First-principles data

crystal  space group  case  method  result
(100) Y4CS3 surface  I4/mmm  t_film = 5.4 Å  DFT-r2SCAN  nearest-neighbor distance averaged over all atoms 2.530 angstrom; slab thickness between the outermost nuclei 3.492 angstrom; shortest interatomic distance d_min 2.286 angstrom
Zr2Pd2Cu2GaAl  P-4m2  neutral antisite palladium on the copper sublattice (Pd_Cu), 32-atom cell, μ_i = μ_i(pure element)  DFT-r2SCAN  formation enthalpy -0.71 eV